| Crystal | Space group | System | Theory | Remark | Theoretical band gap [eV] |
|---|---|---|---|---|---|
| PbRuO$_{3}$ | P6$_{3}$mc | - | PBEsol+DMFT | - | 0.00 |
| MnFe6Ga | P-6m2 | - | LDA | doubtful | 0.00 |
| TiTaW | P3m1 | (11$\bar{2}$0) surface plane, 6.8 Å thick | HSE12s | - | 0.00 |
| orthorhombic LaYO$_{3}$ | - | (001) surface plane, 5.8 Å thick | HSE | - | 4.27 |
| Zr2GeAsTe2 | P-4m2 | - | rev-vdW-DF2 | - | 0.00 |
| Nb6FeAs2 | P-62m | - | GGA-PBEsol | - | 0.00 |
| CsHgFCl$_{2}$ | P2$_{1}$/m | (010) surface plane, 9.0 Å thick | LDA | doubtful: the cells may differ in a second way, such as a distortion that only some of them made, so their differences needn't come from the stated change | 2.54 |
| AuCoS$_{2}$ | P6$_{3}$/mmc | (11$\bar{2}$0) surface plane, 6.6 Å thick | HSEsol | - | 0.98 |
| BaGa2Ge2 | I4/mmm | (100) surface, 4.5 Å film | HSE | - | 0.00 |
| Sc$_{2}$Te$_{3}$ | Immm | (010) surface plane, 17.3 Å thick | HISS | - | 1.31 |
| TiRh2 | Pnma | (010) surface, 8.2 Å film | HSE12s | - | 0.00 |
| TaZn8 | I4/mmm | (100) surface, 16.3 Å film | r2SCAN+SOC | - | 0.00 |
| Ag$_{2}$Se$_{3}$STa$_{2}$O$_{14}$ | Pm | - | HSE06+D3 | - | 3.78 |
| La$_{6}$PSb$_{5}$ | C2/m | - | HSEsol | - | 0.00 |
| Y$_{6}$P$_{5}$As | C2/m | (010) surface plane, 17.9 Å thick | HSEsol | - | 0.00 |
| Na$_{5}$GaGe$_{2}$ | P2$_{1}$/m | (100) surface plane, 11.1 Å thick | HSE | doubtful: the gap is so narrow that the bands may be crossed or inverted | 0.12 |
| HfTi$_{2}$C$_{2}$N | I4mm | - | HSE03+SOC | - | 0.00 |
| K$_{2}$AgAuTe$_{2}$ | P$\bar{6}$m2 | (11$\bar{2}$0) surface plane, 7.0 Å thick | HSE | - | 2.23 |
| Rb$_{4}$OBr$_{2}$ | I4/mmm | (100) surface plane, 10.8 Å thick | HSE | - | 1.78 |
| Sc$_{3}$Ir$_{2}$Ga$_{4}$ | C2/m | (100) surface plane, 8.5 Å thick | HSE | - | 0.00 |
| Cd$_{2}$HgSSe$_{2}$ | I$\bar{4}$m2 | (100) surface plane, 8.5 Å thick | PBEsol+D3 | - | 1.19 |
| CuGe3As4 | Pmn21 | (010) surface, 13.3 Å film | r2SCAN+D3(BJ)-ATM | - | 0.00 |
| In$_{2}$GaB$_{7}$N$_{10}$ | P1 | - | HSE | - | 3.70 |
| PdIn$_{2}$ | I4/mcm | - | LAK | - | 0.00 |
| Re$_{3}$Fe$_{3}$AlGa | Fmmm | - | r²SCAN | - | 0.00 |
| Rh$_{4}$Ni$_{2}$In$_{2}$BC | I4/mmm | - | HSE | - | 0.00 |
| Pt$_{5}$Ag$_{6}$ | - | (100)-oriented slab, film thickness ~9 Å, {211}-oriented with respect to the parent cubic axes | HSE03 | - | 0.00 |
| Pt$_{3}$Au | P4/mmm | (110) surface plane, 3.9 Å thick | vdW-DF3-opt1 | - | 0.00 |
| Y$_{3}$CTe | Cmcm | - | LDA | - | 0.00 |
| Rb2Au6SnSi | R3m | - | HSE | - | 0.15 |
| Pd4Te | P-421c | (001) surface, 14.4 Å film | PBEsol+DMFT | - | 0.00 |
| Pd$_{7}$InGe$_{2}$ | I4/mmm | - | HSE | - | 0.00 |